DFT results

With PET-OMat-S (machine-learned potential), we obtain for LiAlSe2 [R3m] a volume of 23.7 Å³ per atom.

With LDA, we obtain for As2O5 [Fdd2] (-2.4% biaxial strain in the (100) plane) an electron effective mass of 0.64 electron masses.